formula, space group, case, theory, remark, result
SrIrZn, P-6m2, -, MS2, -, cell volume per atom 23 Å^3/atom
paraelectric barium aluminate, -, applied [1-100]–[0001] shear of +1.8%, r2SCAN, without LO-TO splitting, top zone-centre optical mode 967 cm-1